Computed values

crystal & case & functional & remark & result \\
\hline
a-InGaZnO (In:Ga:Zn = 3:1:2) & O atom (bonded to 1 In and 2 Ga; 2.78 Å from the defect) at interstitial H (charge +1; as a hydroxyl; nearest metals Zn at 2.4 Å, Zn at 2.5 Å, Zn at 2.7 Å, Zn at 2.8 Å and Ga at 3.1 Å) & HSE06 on r²SCAN geometries & such values missed their lab check; a learned potential made the glass; the sign means little, as η is near 1 & quadrupole coupling C_Q of ¹⁷O 4.84 MHz \\
amorphous Ga-Zn mixed oxide with a molar Ga-to-Zn ratio of 1:5 & O atom (bonded to 1 Ga and 3 Zn; 3.62 Å from the defect) at an O vacancy with one H 2.3 Å away (charge -1; as H on metal; the missing O was bonded to 2 Ga and 1 Zn; the metals nearest to the vacant site are Ga at 1.6 Å, Ga at 1.8 Å, Zn at 2.5 Å, Zn at 2.9 Å and Zn at 3.3 Å) & r²SCAN & such values missed their lab check; a learned potential made the glass; metals trap two of the electrons, and in HSE06 such forms are almost never as stable as charge +1 & quadrupole coupling C_Q of ¹⁷O -1.26 MHz; field-gradient asymmetry η 0.23 \\
amorphous In-Ga mixed oxide with a molar In-to-Ga ratio of 1:1 & O atom (bonded to 1 In and 2 Ga; 2.48 Å from the defect) at interstitial H (charge +1; as a hydroxyl; nearest metals Ga at 2.4 Å, Ga at 2.5 Å, Ga at 2.5 Å, Ga at 2.6 Å and In at 3.2 Å) & r²SCAN & such values missed their lab check; a learned potential made the glass & quadrupole coupling C_Q of ¹⁷O 5.32 MHz; field-gradient asymmetry η 0.43 \\
amorphous In-Ga-Zn oxide (In:Ga:Zn = 5:1:6) & O atom (bonded to 1 In and 3 Zn; 3.67 Å from the defect) (the higher in coupling of 2 such) at interstitial H (charge +1; as a hydroxyl; nearest metals Zn at 2.2 Å, In at 2.5 Å, Zn at 2.5 Å, In at 2.5 Å and In at 2.6 Å) & r²SCAN & such values missed their lab check; a learned potential made the glass & quadrupole coupling C_Q of ¹⁷O 1.71 MHz; field-gradient asymmetry η 0.39 \\
amorphous In-Zn mixed oxide with a molar In-to-Zn ratio of 5:1 & O atom (bonded to 3 In; 3.09 Å from the defect) at interstitial H (charge -1; as H on metal; nearest metals In at 1.9 Å, In at 1.9 Å, In at 2.3 Å, In at 3.0 Å and Zn at 3.6 Å) & LAK on r²SCAN geometries & such values missed their lab check; a learned potential made the glass; usually not the lowest form at this charge & quadrupole coupling C_Q of ¹⁷O 5.36 MHz \\
amorphous In-Ga mixed oxide with a molar In-to-Ga ratio of 2:1 & O atom (bonded to 3 In; 3.99 Å from the defect) at an O vacancy holding two H (charge +2; as one H on metal and a hydroxyl; the missing O was bonded to 1 In and 2 Ga; nearest metals Ga at 2.0 Å, Ga at 2.1 Å, In at 2.4 Å, In at 3.0 Å and Ga at 3.7 Å) & LAK on r²SCAN geometries & such values missed their lab check; a learned potential made the glass & quadrupole coupling C_Q of ¹⁷O 4.07 MHz \\
amorphous In-Ga-Zn oxide (In:Ga:Zn = 1:1:2) & O atom (bonded to 1 Ga and 2 Zn; 3.90 Å from the defect) at an O vacancy holding one H (charge -1; as H on metal; the missing O was bonded to 2 In and 2 Zn; nearest metals Zn at 1.7 Å, Zn at 2.0 Å, In at 2.1 Å, In at 2.1 Å and In at 3.1 Å) & r²SCAN & such values missed their lab check; a learned potential made the glass; it may ionize in a larger cell; metals trap two of the electrons, and in HSE06 such forms are almost never as stable as charge +1 & quadrupole coupling C_Q of ¹⁷O 4.54 MHz; field-gradient asymmetry η 0.84 \\
amorphous In-Ga-Zn oxide (In:Ga:Zn = 10:1:1) & O atom (bonded to 4 In; 3.23 Å from the defect) at an O vacancy holding two H (charge 0; as two H on metals; the missing O was bonded to 3 In and 1 Ga; nearest metals Ga at 1.8 Å, In at 2.3 Å, In at 2.4 Å, In at 2.5 Å and In at 3.6 Å) & LAK on r²SCAN geometries & such values missed their lab check; a learned potential made the glass; includes a lasting rearrangement of the glass & quadrupole coupling C_Q of ¹⁷O -0.68 MHz \\
amorphous In-Zn oxide (In:Zn = 1:1) & O atom (bonded to 3 In; 3.26 Å from the defect) at an O vacancy (charge 0; the missing O was bonded to 1 In and 3 Zn; nearest metals In at 1.9 Å, Zn at 2.0 Å, Zn at 2.3 Å, Zn at 2.4 Å and In at 2.9 Å) & LAK on r²SCAN geometries & such values missed their lab check; a learned potential made the glass; it may ionize in a larger cell & quadrupole coupling C_Q of ¹⁷O 2.50 MHz \\
amorphous In-Zn mixed oxide with a molar In-to-Zn ratio of 1:3 & O atom (bonded to 2 In and 1 Zn; 3.90 Å from the defect) at interstitial H (charge -1; as a hydroxyl; nearest metals Zn at 2.5 Å, In at 2.5 Å, Zn at 2.6 Å, In at 2.7 Å and Zn at 2.7 Å) & r²SCAN & such values missed their lab check; a learned potential made the glass; it may ionize in a larger cell; metals trap two of the electrons, and in HSE06 such forms are almost never as stable as charge +1 & quadrupole coupling C_Q of ¹⁷O -2.82 MHz; field-gradient asymmetry η 0.58 \\
a-InGaZnO (In:Ga:Zn = 1:4:1) & O atom (bonded to 2 Ga; 2.99 Å from the defect) at an O vacancy holding one H (charge -1; as H on metal; the missing O was bonded to 2 Ga and 1 Zn; nearest metals Ga at 1.3 Å, Ga at 1.7 Å, Zn at 2.1 Å, Ga at 3.0 Å and Ga at 3.5 Å) & LAK on r²SCAN geometries & such values missed their lab check; a learned potential made the glass; metals trap two of the electrons, and in HSE06 such forms are almost never as stable as charge +1 & quadrupole coupling C_Q of ¹⁷O -4.69 MHz \\
amorphous Ga-Zn mixed oxide with a molar Ga-to-Zn ratio of 1:2 & O atom (neighbours Ga at 1.86 Å (which has 4 O), Ga at 1.90 Å (5 O), Zn at 1.96 Å (4 O); 3.1 Å from the defect) at an O vacancy holding two H (charge 0; as two H on metals; the missing O was bonded to 4 Zn; nearest metals Zn at 1.6 Å, Zn at 1.8 Å, Zn at 2.3 Å, Zn at 2.6 Å and Zn at 3.4 Å) & LAK on r²SCAN geometries & such values missed their lab check; a learned potential made the glass & quadrupole coupling C_Q of ¹⁷O 2.66 MHz; field-gradient asymmetry η 0.47 \\
amorphous In-Zn mixed oxide with a molar In-to-Zn ratio of 1:5 & O atom (bonded to 4 Zn at 1.93 to 2.20 Å), quenched, defect-free, sample ID 3 & r²SCAN with semicore states & such values missed their lab check; a learned potential made the glass & quadrupole coupling C_Q of ¹⁷O 4.10 MHz \\
a-InGaZnO (In:Ga:Zn = 2:1:3) & O atom (bonded to 1 In and 3 Zn; 3.44 Å from the defect) at an O vacancy (charge 0; the missing O was bonded to 3 In and 1 Zn; nearest metals In at 1.9 Å, Zn at 2.3 Å, In at 2.4 Å, In at 2.5 Å and Zn at 2.8 Å) & r²SCAN & such values missed their lab check; a learned potential made the glass; it may ionize in a larger cell & quadrupole coupling C_Q of ¹⁷O 2.62 MHz; field-gradient asymmetry η 0.64 \\
a-InGaZnO (In:Ga:Zn = 2:1:2) & O atom (bonded to 2 In and 2 Zn at 2.02 to 2.56 Å), quenched, defect-free, sample ID 6 & LAK on r²SCAN geometries & such values missed their lab check; a learned potential made the glass & quadrupole coupling C_Q of ¹⁷O 3.70 MHz \\
amorphous In-Ga-Zn oxide (In:Ga:Zn = 5:1:3) & O atom (bonded to 2 In and 2 Zn; 3.34 Å from the defect) at an O vacancy holding one H (charge -1; as H on metal; the missing O was bonded to 2 In and 2 Zn; nearest metals In at 1.7 Å, In at 2.0 Å, Zn at 2.3 Å, Zn at 2.9 Å and Ga at 3.6 Å) & HSE06 on r²SCAN geometries & such values missed their lab check; a learned potential made the glass; it may ionize in a larger cell; metals trap two of the electrons, and in HSE06 such forms are almost never as stable as charge +1 & quadrupole coupling C_Q of ¹⁷O 2.75 MHz \\
amorphous In-Ga mixed oxide with a molar In-to-Ga ratio of 1:2 & O atom (bonded to 2 In and 2 Ga; 2.90 Å from the defect) at an O vacancy (charge 0; the missing O was bonded to 3 Ga; nearest metals Ga at 1.5 Å, Ga at 1.5 Å, Ga at 2.4 Å, Ga at 3.0 Å and Ga at 3.0 Å) & r²SCAN & such values missed their lab check; a learned potential made the glass & quadrupole coupling C_Q of ¹⁷O 0.98 MHz; field-gradient asymmetry η 0.30 \\
amorphous Ga-Zn mixed oxide with a molar Ga-to-Zn ratio of 2:1 & O atom (bonded to 2 Ga and 1 Zn; 3.12 Å from the defect) at an O vacancy (charge 0; the missing O was bonded to 2 Ga and 1 Zn; nearest metals Ga at 1.2 Å, Ga at 1.5 Å, Zn at 2.7 Å, Ga at 3.5 Å and Zn at 3.6 Å) & r²SCAN & such values missed their lab check; a learned potential made the glass; includes a lasting rearrangement of the glass & quadrupole coupling C_Q of ¹⁷O 6.90 MHz; field-gradient asymmetry η 0.27 \\
a-InGaZnO (In:Ga:Zn = 1:2:1) & O atom (bonded to 1 In and 2 Ga; 3.81 Å from the defect) at interstitial H (charge -1; as a hydroxyl; nearest metals In at 2.7 Å, In at 2.9 Å, Ga at 3.1 Å, Ga at 3.2 Å and In at 3.2 Å) & r²SCAN & such values missed their lab check; a learned potential made the glass; metals trap two of the electrons, and in HSE06 such forms are almost never as stable as charge +1; includes a lasting rearrangement of the glass & quadrupole coupling C_Q of ¹⁷O 4.66 MHz; field-gradient asymmetry η 0.49 \\
a-InGaZnO (In:Ga:Zn = 2:1:1) & O atom (bonded to 2 In and 1 Ga at 1.90 to 2.07 Å), quenched, defect-free, sample ID 8 & r²SCAN with semicore states & such values missed their lab check; a learned potential made the glass & quadrupole coupling C_Q of ¹⁷O 4.60 MHz \\
reduced-density amorphous InGaZnO$_4$ (ρ = 5.53 g cm⁻³) & O atom (bonded to 4 In; 3.40 Å from the defect) at interstitial H (charge +1; as a hydroxyl; nearest metals In at 2.5 Å, In at 2.6 Å, Ga at 2.9 Å, In at 3.2 Å and In at 3.5 Å) & HSE06 on r²SCAN geometries & such values missed their lab check; a learned potential made the glass & quadrupole coupling C_Q of ¹⁷O 3.62 MHz \\
a-InGaZnO (In:Ga:Zn = 3:1:1) & O atom (bonded to 1 In, 1 Ga and 2 Zn at 1.94 to 2.28 Å), quenched, defect-free, sample ID 7 & LAK on r²SCAN geometries & such values missed their lab check; a learned potential made the glass & quadrupole coupling C_Q of ¹⁷O -2.39 MHz \\
amorphous In-Zn mixed oxide with a molar In-to-Zn ratio of 2:1 & O atom (bonded to 3 In and 1 Zn; 2.74 Å from the defect) at interstitial H (charge +1; as a hydroxyl; nearest metals Zn at 2.4 Å, In at 2.5 Å, In at 2.6 Å, In at 2.7 Å and Zn at 2.8 Å) & r²SCAN & such values missed their lab check; a learned potential made the glass & quadrupole coupling C_Q of ¹⁷O 3.49 MHz; field-gradient asymmetry η 0.79 \\
amorphous Ga-Zn mixed oxide with a molar Ga-to-Zn ratio of 1:1 & O atom (neighbours Ga at 1.82 Å (which has 4 O), Zn at 2.01 Å (3 O), Zn at 2.07 Å (4 O), Ga at 2.10 Å (5 O); 2.61 Å from the defect) at an O vacancy with one H 2.2 Å away (charge -1; as H on metal; the missing O was bonded to 1 Ga and 3 Zn; the metals nearest to the vacant site are Zn at 1.5 Å, Zn at 1.9 Å, Zn at 2.1 Å, Ga at 2.3 Å and Ga at 3.4 Å) & LAK on r²SCAN geometries & such values missed their lab check; a learned potential made the glass; the structure isn't a minimum in HSE06; metals trap two of the electrons & quadrupole coupling C_Q of ¹⁷O -3.65 MHz; field-gradient asymmetry η 0.05 \\
a-InGaZnO (In:Ga:Zn = 1:1:4) & O atom (bonded to 1 In and 3 Zn; 2.94 Å from the defect) at an O vacancy (charge 0; the missing O was bonded to 1 Ga and 2 Zn; nearest metals Ga at 1.5 Å, Zn at 1.7 Å, Zn at 2.2 Å, Zn at 3.1 Å and Zn at 3.2 Å) & LAK on r²SCAN geometries & such values missed their lab check; a learned potential made the glass & quadrupole coupling C_Q of ¹⁷O -1.85 MHz \\
a-InGaZnO (In:Ga:Zn = 1:3:6) & O atom (bonded to 4 Zn; 3.57 Å from the defect) at an O vacancy (charge 0; the missing O was bonded to 1 Ga and 3 Zn; nearest metals Zn at 1.7 Å, Zn at 1.7 Å, Zn at 1.9 Å, Ga at 2.1 Å and Ga at 3.3 Å) & r²SCAN & such values missed their lab check; a learned potential made the glass & quadrupole coupling C_Q of ¹⁷O -1.39 MHz; field-gradient asymmetry η 0.77 \\
amorphous Ga-Zn mixed oxide with a molar Ga-to-Zn ratio of 5:1 & O atom (bonded to 3 Ga; 2.90 Å from the defect) at an O vacancy holding one H (charge -1; as H on metal; the missing O was bonded to 3 Ga; nearest metals Ga at 1.8 Å, Ga at 1.8 Å, Ga at 1.9 Å, Zn at 3.6 Å and Ga at 3.6 Å) & HSE06 on r²SCAN geometries & such values missed their lab check; a learned potential made the glass; metals trap two of the electrons & quadrupole coupling C_Q of ¹⁷O 6.48 MHz \\
amorphous In-Ga oxide (In:Ga = 3:1) & O atom (bonded to 4 In; 2.61 Å from the defect) at an O vacancy holding two H (charge 0; as two H on metals; the missing O was bonded to 4 In; nearest metals In at 2.2 Å, In at 2.2 Å, In at 2.2 Å, In at 2.4 Å and In at 3.7 Å) & r²SCAN & such values missed their lab check; a learned potential made the glass & quadrupole coupling C_Q of ¹⁷O -3.15 MHz; field-gradient asymmetry η 0.57 \\
a-InGaZnO (In:Ga:Zn = 4:1:1) & O atom (of a hydroxyl; neighbours Zn at 2.06 Å (which has 4 O), Zn at 2.15 Å (4 O), In at 2.25 Å (6 O); H at 0.973 Å; 0.97 Å from the defect) at interstitial H (charge +1; as a hydroxyl; nearest metals Zn at 2.4 Å, Zn at 2.5 Å, In at 2.6 Å, Ga at 2.6 Å and Ga at 2.8 Å) & r²SCAN & such values missed their lab check; a learned potential made the glass & quadrupole coupling C_Q of ¹⁷O -5.63 MHz; field-gradient asymmetry η 0.10 \\
amorphous In-Ga mixed oxide with a molar In-to-Ga ratio of 1:5 & O atom (bonded to 1 In and 2 Ga; 3.31 Å from the defect) at an O vacancy with one H 3.2 Å away (charge -1; as H on metal; the missing O was bonded to 3 Ga; the metals nearest to the vacant site are Ga at 1.6 Å, In at 1.8 Å, Ga at 2.1 Å, Ga at 3.1 Å and Ga at 3.4 Å) & HSE06 on r²SCAN geometries & such values missed their lab check; a learned potential made the glass; metals trap two of the electrons, and in HSE06 such forms are almost never as stable as charge +1 & quadrupole coupling C_Q of ¹⁷O 5.11 MHz \\
amorphous-phase Ga$_2$O$_3$ & O atom (bonded to 3 Ga; 2.66 Å from the defect) at an O vacancy holding two H (charge 0; as two H on metals; the missing O was bonded to 3 Ga; nearest metals Ga at 1.7 Å, Ga at 2.1 Å, Ga at 2.9 Å, Ga at 3.2 Å and Ga at 3.5 Å) & LAK on r²SCAN geometries & such values missed their lab check; a learned potential made the glass & quadrupole coupling C_Q of ¹⁷O 5.92 MHz \\
a-InGaZnO (In:Ga:Zn = 1:3:2) & O atom (bonded to 1 Ga and 2 Zn; 3.28 Å from the defect) at interstitial H (charge +1; as a hydroxyl; nearest metals Ga at 2.3 Å, Zn at 2.4 Å, Zn at 2.4 Å, Ga at 2.7 Å and Zn at 2.7 Å) & r²SCAN & such values missed their lab check; a learned potential made the glass & quadrupole coupling C_Q of ¹⁷O 5.45 MHz; field-gradient asymmetry η 0.43 \\